First-principles data

Crystal	Space group	Case	Theory	Remark	²⁷Al isotropic hyperfine coupling constant [MHz]	²⁷Al anisotropic hyperfine constant b (A∥ = a + 2b) [MHz]
θ-Al2O3	C2/m	F dopant on an O site, charge 0, spin 1/2, on the O site with 3 Al at a mean 1.79 Å, about Cs symmetry, nucleus: Al with 6 O at 1.87 to 2.00 Å, 3.35 Å from the atom with the most spin, mean of 2 alike	PBEsol on HSE06 geometries	this charge is never the stable one; the isotropic part lacks core polarization	25.8	1.02